First-principles data

LAK on r2SCAN geometries run on amorphous indium gallium oxide with an atomic In:Ga ratio of 1:2, O atom (bonded to 1 In and 3 Ga; 3.89 Å from the defect) at interstitial H (charge +1; as a hydroxyl; nearest metals Ga at 2.3 Å, Ga at 2.4 Å, In at 2.8 Å, Ga at 3.0 Å and Ga at 3.0 Å) (remark: such values missed their lab check; a learned potential made the glass) finished: oxygen-17 quadrupolar coupling C_Q = -2.26 MHz
rev-vdW-DF2//r2SCAN+rVV10 run on hydroxylated α-Al2O3(0001) (15.3 bridging OH nm⁻²), reaction O-H* + TiCp(NMe2)3 → O-Ti(C5H5)(NMe2)2* + HNMe2 (first ligand exchange), slab area 1.37 nm² per cell (remark: not checked against measurements; includes a rearrangement after desorption; other bonds change too) finished: ΔE_des (gaseous product) = -0.51 eV
r²SCAN run on h-BN (P63/mmc), O on N's site next to Si on B's site, at the measured lattice, charge -2, C1 symmetry, atom: the defect's O, with 2 B as neighbours finished: maximum eigenvalue of the atom's 3×3 on-site Hessian block (all other atoms frozen) = 45.4 eV/Å², second-largest eigenvalue of the single-atom Hessian (all other atoms frozen) = 11.1 eV/Å², on-site force constant along the softest direction (all other atoms fixed) = 7.00 eV/Å²
HISS run on H_i near the a-La2O3/a-SiO2 interface, in amorphous La2O3, 5.5 Å away from interface 1, relaxed coordination 1 × La + 1 × O in charge state +2 and 4 × La in charge state -1 (remark: one site in one model; a metastable level in HSE06; the H stays a proton, with its electrons on the stack's own atoms; not converged with the cell's size; its depth differs with its charge; the same calculation in HSE06 missed its lab check) finished: 0/-1 CTL referenced to the VBM of amorphous La2O3 = 2.63 eV
r²SCAN run on Mo segregant at the coincidence interface between Ir(111) and β-Si3N4(0001), Ir replaced by a solute atom 3.2 Å from the interface, coverage one solute per 1.60 nm², 25 and 3 surface cells matched, relative rotation 30°, Si3N4 strained 3.2% and 3.2% (remark: not checked against measurements; an idealized interface, with no sites tried inside the Si3N4) finished: energy of the segregated solute minus that of the solute on a substitutional site in bulk Ir = -0.28 eV
GGA-PBEsol run on cubic equiatomic cobalt-iron (CoFe) (Pm-3m, No. 221), under uniaxial tension along [111], all other stress components relaxed finished: E (small strain) = 358 GPa
rev-vdW-DF2 run on solid Cr(thd)3, ordered model of a disordered molecular solid, space group C2/c, 4 formula units in the primitive cell, assumed isostructural with the scandium analog finished: mean Cr-O bond length = 1.955 Å, minimum intermolecular C–H distance = 2.71 Å, shortest intermolecular H···H distance = 2.22 Å, shortest intermolecular C···C distance = 3.41 Å, minimum intermolecular Cr–C distance = 4.39 Å
rev-vdW-DF2 run on hydroxylated hexagonal La2O3(0001) at a coverage of 10.0 OH per nm², band of the La-O stretch of O bonded to Hf and three La (the higher in wavenumber of 2 such; one mode per cell) at the reacting site after the step O-H* + O-HfCl3* → (O)2HfCl2* + HCl (earlier: HfCl4 binds at O-H and loses Cl as HCl), supercell cross-section 1.2 nm² (remark: such values missed their lab check in r2SCAN+rVV10; one of several forms of this termination; the product may have lower forms; less sure, as it couples to atoms that were held) finished: ν̃_harm = 414 1/cm
DD-PBE0 on HSE06 geometries run on hafnon (hafnium orthosilicate), copper substituting for hafnium (Cu_{Hf}), charge 0, spin 3/2, about Cs symmetry, nucleus: Cu with 6 O at 1.98 to 2.18 Å, part of the defect and with the most spin (remark: transition-metal guests' couplings missed their lab check; a lower, rearranged state exists; the ground state is unsure; the orbital term is left out, and may be large) finished: dipolar ⁶³Cu hyperfine coupling A_dip (A∥ = A_iso + 2A_dip) = 19.0 MHz
DD-RSH-CAM run on orthorhombic silicon carbodiimide nitride (Si2CN4) (Aea2, No. 41), beryllium substituting for silicon (Be_{Si}) finished: emission linewidth at room temperature for electron capture by the -1 charge state = 0.73 eV
HSE06 run on Ga vacancy with added H near the interface of Al2SiO5 on GaN(0001), distance from interface 1 3.5 Å, within GaN, (0001) Ga-face in contact with Al2SiO5 (remark: one site in one model; the defect moves or rebonds away from this site) finished: net magnetic moment (spin only) in charge state +2 = 0.00 μ_B, distance from the H atom to its nearest bonded neighbor, N, in the +2 charge state = 1.051 Å, atomic charge of H in the intrinsic atomic orbital basis, charge state +2 = 0.29 e
r2SCAN+rVV10 run on glassy GeSe, reaction Ge-Se + H2O → Ge-OH + H-Se of one molecule with one Ge-Se bond, at one 2.43 Å bond picked for a low transition state, with the attacked Ge bonded to 2 Se and 2 Ge, and the leaving Se to 2 Ge at an angle of 94° to the bond, in the product (remark: a learned potential made the glass) finished: Bader charge on Ge at the site of attack = 0.76 e, AIM charge on the departing selenium atom = -0.19 e, Bader charge on the O atom of the molecule = -1.29 e, Bader charge q(H) of the transferred atom = -0.04 e
r²SCAN run on NiAl3 (Pnma), (001) surface, cementite-type structure, axes c < a < b, 19.0 Å slab, relaxed in the 1×1 cell, cut between atomic planes 1.10 Å apart, with Al outermost on both sides, for the Al atom 0.82 Å below the outermost atom finished: atomic displacement along the outward surface normal from the bulk-truncated position = 0.21 Å, in-plane displacement from the bulk position = 0.11 Å, Bader charge = 1.38 e, minimum Al-Ni distance = 2.374 Å
r2SCAN+rVV10//rev-vdW-DF2 run on atomic F adsorbed on Ru/Si-terminated CsCl-type RuSi(110) precovered with 14.4 Ru per nm², cell cross-section 0.97 nm^2 (remark: the same calculation in rev-vdW-DF2 missed its lab check on clean surfaces; the surface itself rearranges; the program warned about an electronic state) finished: adsorption energy, with more negative values meaning stronger binding = -4.97 eV, weakening of adsorption relative to the clean surface (positive if weaker) = -0.46 eV
ωB97M-V//ωB97X-D3(BJ) run on gas-phase ion-pair formation e⁻ + Se(NHMe)(NEtMe) → Se(NHMe)⁻ + NEtMe⁺ (rearranged) + e⁻ (remark: not checked against measurements) finished: thermodynamic energy threshold E_thr at 0 K = 5.67 eV
PBE0-D3(BJ)/SMD//B3LYP-D4 run on aqueous-phase scission of the germanium–oxygen bond in Ge(OGeH3)2(OH)-OGeH3 (a molecular model for GeO2) by H3PO4, 3 additional explicit water molecules, 1 M etchant, associative mechanism (remark: this method missed its lab check; the change with temperature is unreliable) finished: log10(k_Eyring/s⁻¹) per bond at 80 °C with 1 mol/L etchant = 5.8, log10(k_Eyring/s⁻¹) per bond at 160 °C with 1 mol/L etchant = 4.7
PBEsol at r2SCAN's lattice run on baddeleyite-type hafnium dioxide, nitrogen–tin defect pair (N_{O}–Sn_{Hf}), defect charge +2, O site with CN = 3, C1 point symmetry finished: N–O bond length at the defect = 1.391 Å
r²SCAN run on Sb-doped CdTe (F-43m, 4.5×10²⁰ cm⁻³, 3.12% of Te sites substituted), neutral dopants in a periodic supercell, lattice constants fixed at the undoped r2SCAN+rVV10 values, without SOC (remark: the same calculation in HSE06 missed its lab check) finished: energy upshift ΔE of the fundamental absorption edge = 0.133 eV
HISS run on O vacancy with added S near the amorphous SiO2/amorphous InGaZnO4 interface, a-SiO2 side of interface 1, d = 0.3 Å (remark: one site in one model; the passivant doesn't stay bonded at the defect; includes a wider rearrangement of the stack; an unsure charge correction; its depth differs with its charge; the same calculation in HSE06 missed its lab check) finished: +6/+5 CTL referenced to the VBM of amorphous InGaZnO4 = 0.17 eV, +5/+4 CTL referenced to the VBM of amorphous InGaZnO4 = 0.76 eV
r²SCAN run on rock-salt magnesia, technetium substituting for magnesium (Tc_{Mg}), spin magnetic moments of 3 and 2 μB in charge states +2 and +1, respectively (remark: this method missed its lab check) finished: (+/2+) CTL above the VBM = 2.34 eV, (+/2+) CTL below the CBM = 3.35 eV
TASK on r2SCAN geometries run on Sb-substituted 4H-SiC (P63mc, dopant concentration 3.8×10²⁰ cm⁻³, 0.781% of C positions), uncharged dopants in a regular array, each on a hexagonal site next to 4 silicon atoms, r2SCAN lattice as before doping, 3m symmetry at the dopant, SOC ignored (remark: the same calculation in HSE06 missed its lab check; another form is close in energy, and other methods may prefer it) finished: rigid-band electron optical effective mass of the undoped host at equal carrier density = 0.391 m_0, rigid-band unscreened plasma energy of the pristine host at equal electron density = 1.15 eV
optB88-vdW//rev-vdW-DF2 run on Ta(CH3O)5(NH2)* dissociation into Ta(CH3O)5* + NH2* on the nitrogen-terminated (10-11) surface of ε-TaN (remark: the same calculation in rev-vdW-DF2 missed its lab check) finished: energy barrier for the surface reaction from the adsorbed initial state = 0.29 eV
RPBE run on normal Al-O bond near the interface of a-Al2O3 on a WSe2 monolayer, 1.8 Å into the amorphous Al2O3 from interface 1, total charge 0, reaction: among the atoms of Al-O + HF, a step that breaks Al-O and O-H and forms Al-F and O-H (remark: one path at one site in one model; may include a change elsewhere in the stack; not checked against measurements) finished: reaction energy, ΔE = 0.58 eV
r²SCAN run on a-InGaZnO (In:Ga:Zn = 2:1:2), H atom (neighbours In at 1.83 Å (which has 5 O), In at 2.22 Å (5 O); nearest O at 2.49 and 2.52 Å) at interstitial H (charge -1; as H on metal; nearest metals In at 1.8 Å, In at 2.2 Å, Ga at 2.7 Å, Zn at 2.8 Å and Ga at 2.9 Å) (remark: such values missed their lab check, which had only other elements; a learned potential made the glass; usually not the lowest form at this charge) finished: ²H NMR quadrupolar coupling parameter C_Q = 0.042 MHz, electric field gradient asymmetry parameter = 0.29
RPBE//rev-vdW-DF2 run on the reaction Ru(hfac)2(CO)2* → Ru(hfac)(CO)2* + hfac* on Ru(0001) precovered with 0.6 hfac per nm², 1.59 nm² cell, hfac: hexafluoroacetylacetonate (remark: the clean surface was searched harder than the layer; DFT didn't follow the whole path; the clean surface's value is doubtful; it binds differently on the clean surface) finished: E_TS(covered) − E_TS(clean), both relative to the gas phase = 0.65 eV
r2SCAN+rVV10 run on Nb_5 cluster on monolayer MoSe2, most stable structure located, not reacted with the substrate (remark: this method missed its lab check; rests on an intact structure that is metastable against reacting with the surface) finished: fragmentation energy into adsorbed clusters of 3 and 2 atoms = 4.27 eV
r²SCAN run on zinc-blende indium(III) phosphide (F-43m, No. 216), boron–hydrogen defect pair (B_{In}–H_{i}), charge +1, C3v symmetry, local vibrational mode: the 6th highest of 10, mostly of atoms other than the defect's H and B, in a phonon gap finished: fraction of the mode's kinetic energy on a P atom 1.97 Å from the defect's B atom (largest fraction among 3 such atoms) = 0.28, kinetic energy fraction of the mode localized on the 2nd largest contributor of the 3 P neighbors at 1.97 Å from the defect B = 0.28, squared amplitude of the normalised mass-weighted eigenvector on a P atom 1.97 Å from the defect B, 3rd largest of 3 such values = 0.28
LAK on r2SCAN geometries run on a-InGaZnO (In:Ga:Zn = 1:3:2), O atom (bonded to 2 Ga and 2 Zn; to 1 In, 2 Ga and 1 Zn without the defect; 3.08 Å from the defect) at interstitial H (charge -1; as H on metal; nearest metals In at 1.8 Å, In at 2.3 Å, Ga at 2.4 Å, Ga at 2.7 Å and Ga at 3.1 Å) (remark: such values missed their lab check; a learned potential made the glass; usually not the lowest form at this charge; includes a lasting rearrangement of the glass) finished: oxygen-17 quadrupolar coupling C_Q = -3.30 MHz
DD-r2SCAN + one-dimensional multiphonon theory with HSE06 coupling run on tetragonal SrTiO3 (I4/mcm), Al on Ti's site, net spin 1 μB at charge 0 and 0 μB at charge -1 (remark: one charge is never the lowest (negative U); depends on the cell's size; may include a distortion of the host itself; such values missed their lab check badly, and real capture can be far faster) finished: direct multiphonon electron capture cross-section at room temperature, charge state 0 = 1e-23 cm²
r²SCAN run on non-crystalline Ga2O3, O atom (bonded to 3 Ga; 3.15 Å from the defect) at interstitial H (charge -1; as a hydroxyl; nearest metals Ga at 2.4 Å, Ga at 2.4 Å, Ga at 2.9 Å, Ga at 3.3 Å and Ga at 3.4 Å) (remark: not checked against measurements; a learned potential made the glass; metals trap two of the electrons; includes a lasting rearrangement of the glass; without the cell's charged background, about 0.2 eV higher per unit of positive charge; with the core hole its sign may differ) finished: initial-state O 1s binding energy relative to the average for oxygen in the defect-free film = 0.78 eV, change in the atom's initial-state O 1s binding energy on introducing the defect = 0.19 eV
G0W0@ωB97X-D3(BJ)//ωB97X-D3(BJ) run on gaseous IrCp(cod), name: (1,5-cyclooctadiene)(cyclopentadienyl)iridium (remark: not checked against measurements) finished: binding energy of the occupied level numbered 19 from the HOMO, degenerate sets counted once = 17.7 eV, binding energy of the occupied level numbered 20 from the HOMO, degenerate sets counted once = 18.1 eV, binding energy of the occupied level numbered 21 from the HOMO, degenerate sets counted once = 19.1 eV, binding energy of the occupied level numbered 22 from the HOMO, degenerate sets counted once = 20.9 eV, binding energy of the occupied level numbered 23 from the HOMO, degenerate sets counted once = 21.6 eV, binding energy of the occupied level numbered 24 from the HOMO, degenerate sets counted once = 22.7 eV
harmonic transition-state theory on r2SCAN+rVV10//rev-vdW-DF2 run on the reaction Mo((CH3)3CN)2Cl2* → Mo(CH3C(CH2)(CH3)N)((CH3)3CN)Cl2* + H* on Mo(110) precovered with 6.8 Cl per nm², 1.75 nm² cell (remark: the same calculation in rev-vdW-DF2 missed its lab check on clean surfaces' barriers; a ligand has nearly left the adsorbed molecule; may be too fast, as any rise to the separated fragments isn't counted) finished: log₁₀ of the forward rate constant k_f (s⁻¹) at 200 °C = 4.7, log₁₀ of the forward rate constant k_f (s⁻¹) at 300 °C = 6.0, log₁₀ of the forward rate constant k_f (s⁻¹) at 400 °C = 7.0